Computed values

When a Ga atom (bonded to 4 O; 3.46 Å from the defect) at interstitial H (charge -1; as H on metal; nearest metals Zn at 1.7 Å, Zn at 1.7 Å, Ga at 2.8 Å, Zn at 3.4 Å and Ga at 3.5 Å) in amorphous form of InGaZnO4 is calculated with r2SCAN (remark: not checked against measurements; a learned potential made the glass; usually not the lowest form at this charge; includes a lasting rearrangement of the glass; without the cell's charged background, about 0.2 eV higher per unit of positive charge; with the core hole its sign may differ), the Ga 1s binding energy shift in the initial-state approximation, relative to the Ga mean in the pristine film is -0.40 eV and the initial-state contribution to the Ga 1s binding energy shift, referenced to the same atom with no defect present is -0.05 eV.